formula	system	method	remark	result
a-InGaZnO4 (6.9 OH/nm²)	band of the Ga-O stretch of OH bonded to Ga (the lower in wavenumber of 2 such; one mode per cell) at the reacting site after the step O-H* + AlMe3 → O-AlMe2* + CH4, simulation cell of 1.2 nm²	GGA-PBEsol	not checked against measurements; one small patch, and a learned potential made the glass; the product may have lower forms	IR intensity per cell from the dynamic dipole normal to the surface 3.3 km/mol
hydroxylated α-Al2O3(0001), with 15.3 bridging OH per nm²	band of the bend of OH bonded to two Al (the 3rd highest in wavenumber of 3 such; one mode per cell) at the reacting site before the step O-H* + Si(nPr)Cl3 → O-Si(nPr)Cl2* + HCl, 1.4 nm² cell	GGA-PBEsol	not checked against measurements; less sure, as it couples to atoms that were held; rough, from few k-points	IR intensity per cell summed over both in-plane directions 580 km/mol
α-cristobalite SiO2(101) with 4.9 single silanols per nm²	band of the bend of OH bonded to Si and Zr (one mode per cell) at the reacting site after the step Zr-O-H* + HfCl4 → Zr-O-HfCl3* + HCl (earlier: ZrCl4 binds at O-H and loses Cl as HCl, then H2O replaces the grafted group's Cl with OH, releasing HCl (three times)), 1.6 nm² cell	GGA-PBEsol	not checked against measurements; the product may have lower forms; rough, from few k-points	IR intensity per cell summed over both in-plane directions 100 km/mol
clean Si0.5Ge0.5(001)-2×1	band of the antisymmetric deformation of SiH3 bonded to Si (2 modes per cell) at the reacting site after the step Si2H6(g) → Si2H5* + H* (at the two atoms of one dimer (bare Si and bare Si)), 2.5 nm² cell	GGA-PBEsol	not checked against measurements; the product may have lower forms; rough, from few k-points	IR intensity per cell summed over both in-plane directions 44 km/mol
aminated monoclinic HfO2(001) with 3.8 bridging NH2 and 3.8 bridging OH per nm²	band of the twist of NH2 bonded to two Hf (mixed with the wag of NH2 bonded to two Hf; 2 modes per cell) at the reacting site before the step N-H* + MoO2Cl2 → N-MoO2Cl* + HCl, simulation cell of 1.1 nm²	GGA-PBEsol	not checked against measurements	IR intensity per cell from the dynamic dipole normal to the surface 2.2 km/mol
Ge(100)-(2×1) with 0.5 ML OH and 0.5 ML H (one of each on every dimer, OH all on one side of the row)	band of the C-C stretch of CH3 bonded to C (mixed with the rock of CH3 bonded to C; the 3rd highest in wavenumber of 3 such; one mode per cell) at the reacting site after the step O-H* + Hf(NEtMe)4 → O-Hf(NEtMe)3* + HNEtMe, simulation cell of 1.3 nm²	rev-vdW-DF2	not checked against measurements; the product may have lower forms	IR intensity per cell from the dynamic dipole normal to the surface 5.7 km/mol
saturated GaN(10-10) with one Ga–NH2 bond per topmost Ga and one N–H bond per topmost N	band of the bend of NH bonded to Ga and Si (the higher in wavenumber of 2 such; one mode per cell) at the reacting site after the step N-H* + SiMe3(NMe2) → N-SiMe3* + HNMe2, simulation cell of 1.0 nm²	GGA-PBEsol	not checked against measurements; another conformer than in r2SCAN+rVV10; the product may have lower forms; rough, from few k-points	IR intensity per cell summed over both in-plane directions 13 km/mol
bare Mo(110)	band of the antisymmetric Mo-N stretch of NH bonded to three Mo (the higher in wavenumber of 2 such; one mode per cell) at the reacting site after the step NH2* → NH* + H* (earlier: NH2 is adsorbed alone), 1.1 nm² cell	rev-vdW-DF2	not checked against measurements; the product may have lower forms	IR intensity per cell from the dynamic dipole normal to the surface 0.0 km/mol
Ru(0001) surface with a (2×2) overlayer of O in hcp hollows at 0.25 ML coverage	band of the symmetric Ru-O stretch of O bonded to In and three Ru (mixed with the O-In stretch of In bonded to two C and O; one mode per cell) at the reacting site after the step InMe3 → InMe2* + Me*, simulation cell of 1.0 nm²	GGA-PBEsol	not checked against measurements; another conformer than in r2SCAN+rVV10; the product may have lower forms	IR intensity per cell from the dynamic dipole normal to the surface 40 km/mol
bare Cu(111)	band of the symmetric Ru-C stretch of CH bonded to two C and Ru (one mode per cell) at the reacting site after the step RuCp2 → Ru(C5H5)* + C5H5*, 0.9 nm² cell	r²SCAN+rVV10	not checked against measurements; the product may have lower forms	IR intensity per cell from the dynamic dipole normal to the surface 2.0 km/mol
Si(001)-2×1 with all other surface sites capped by H	band of the symmetric C-H stretch of CH3 bonded to Si (one mode per cell) at the reacting site after the step SiH3CH3(g) → SiH3* + CH3* (at the two atoms of one dimer (bare Si and bare Si)), simulation cell of 2.4 nm²	rev-vdW-DF2	not checked against measurements; the product may have lower forms	IR intensity per cell from the dynamic dipole normal to the surface 1.8 km/mol
β-Si3N4(0001) with surface densities of 6.0 nm⁻² for NH2 and 6.0 nm⁻² for NH	band of the rock of NH2 bonded to Mo (one mode per cell) at the reacting site after the step N-MoF5* + NH3 → N-MoF4(NH2)* + HF (earlier: MoF6 binds at N-H and loses F as HF; one surface proton had also moved), simulation cell of 1.5 nm²	GGA-PBEsol	not checked against measurements; the product may have lower forms; rough, from few k-points	IR intensity per cell summed over both in-plane directions 130 km/mol